monoclinic K3TaNb2O9 (space group Cm), +2% (100) biaxial strain; r2SCAN; calculated minimum direct energy gap 3.004 eV
Mg2TiGeO6 (space group R3); PBEsol0; calculated minimum direct energy gap 5.619 eV
24R-SiC, ε = +1.5% along [0001], all other strain components zero; GFN1-xTB (tight binding); calculated minimum direct energy gap 2.830 eV; vs measured: unstrained SiC (cubic, F-43m): smallest direct gap = 6.0 eV (300 K)
HgSiO3 (space group C2/m); HSE06@PBE; calculated minimum direct energy gap 2.263 eV